First-principles data

- SrPbHf2O6 (space group No. 44): MACE-MPA-0 (machine-learned potential) minimum optical phonon frequency ω_min at the Γ point (imaginary modes negative) 41.15 cm^-1
- SnSi7 (space group No. 8), (001) in-plane biaxial strain of +1.6%, no out-of-plane cell relaxation: HSE06 minimum optical phonon frequency ω_min at the Γ point (imaginary modes negative) 82.82 cm^-1
- K2Li2PtO4 (space group No. 12): PBEsol minimum optical phonon frequency ω_min at the Γ point (imaginary modes negative) 84.96 cm^-1, average electronic part of the relative permittivity 4.436, directionally averaged long-wavelength refractive index 2.106
- WZnAl2 (space group No. 119): SOGGA minimum optical phonon frequency ω_min at the Γ point (imaginary modes negative) 141.6 cm^-1